When substitutional H on an O site in a-In<sub>2</sub>O<sub>3</sub> (150-atom supercells) (averaged over sites) is calculated with HISS (remark: a learned potential made the glass; not checked against measurements; leaves out levels buried in the valence band, so may be too shallow; some of its traps are shallow in r2SCAN, and may ionise in a larger cell), the filled Kohn-Sham defect level relative to the conduction band minimum, charge -1 is -0.89 eV. When vacant O site in amorphous In–Ga–Mg oxide (In:Ga:Mg = 1:1:1) (averaged over sites) is calculated with HISS (remark: a learned potential made the glass; leaves out levels buried in the valence band, so may be too shallow), the filled Kohn-Sham defect level relative to the conduction band minimum, charge 0 is -2.19 eV. When an O vacancy holding one H in amorphous In-Zn oxide (In:Zn = 5:1) (mean over sites) is calculated with r²SCAN (remark: a learned potential made the glass; not checked against measurements; leaves out levels buried in the valence band, so may be too shallow; some of its traps are shallow in r2SCAN, and may ionise in a larger cell), the filled Kohn-Sham defect level relative to the conduction band minimum, charge -1 is -0.03 eV. When interstitial H in amorphous In-Mg-Zn-O with an In:Mg:Zn atomic ratio of 3:1:2 (averaged over sites) is calculated with HSE06 (relaxed in HSE06) (remark: a learned potential made the glass; not checked against measurements; leaves out levels buried in the valence band, so may be too shallow; some of its traps are shallow in r2SCAN, and may ionise in a larger cell), the ε<sub>KS</sub> − ε<sub>CBM</sub> for the occupied defect state, charge -1, hydroxyl with two trapped electrons beside it is -0.89 eV. We ran HISS on vacant O site in amorphous Ga–Sn–Zn oxide (Ga:Sn:Zn = 1:2:4) (averaged over sites) (remark: a learned potential made the glass; leaves out levels buried in the valence band, so may be too shallow; some of its traps are shallow in r2SCAN, and may ionise in a larger cell) and found that its filled Kohn-Sham defect level relative to the conduction band minimum, charge 0 is -1.84 eV. When V_OH defect (one H inside an O vacancy) in a-In-W-Zn-O with In:W:Zn = 3:1:2 (averaged over sites) is calculated with HISS (remark: a learned potential made the glass; not checked against measurements; leaves out levels buried in the valence band, so may be too shallow), the filled Kohn-Sham defect level relative to the conduction band minimum, charge -1 is -2.06 eV. When interstitial H in amorphous In-Sb oxide (In:Sb = 5:1) (mean over sites) is calculated with r²SCAN (remark: a learned potential made the glass; not checked against measurements; leaves out levels buried in the valence band, so may be too shallow; some of its traps are shallow in r2SCAN, and may ionise in a larger cell), the ε<sub>KS</sub> − ε<sub>CBM</sub> for the occupied defect state, charge -1, hydroxyl with two trapped electrons beside it is -0.16 eV. When hydrogen interstitial (H_i) in amorphous In-Sn oxide with In:Sn = 1:1 (averaged over sites) is calculated with r²SCAN (remark: a learned potential made the glass; not checked against measurements; leaves out levels buried in the valence band, so may be too shallow; some of its traps are shallow in r2SCAN, and may ionise in a larger cell), the ε<sub>KS</sub> − ε<sub>CBM</sub> for the occupied defect state, charge -1, hydroxyl with two trapped electrons beside it is -0.10 eV.